Computed values

Within ωB97M-V/SMD//B3LYP-D4 with 12 explicit outer waters, [Sn(C2H4NO2)2(OH)2] (solvent: water) (octahedral, singlet, ligand bound by 2 amine N and 2 carboxyl O; ligand, in any protonation state: glycinate) is found to have a total IAO charge on the outer water molecules of -0.11 e.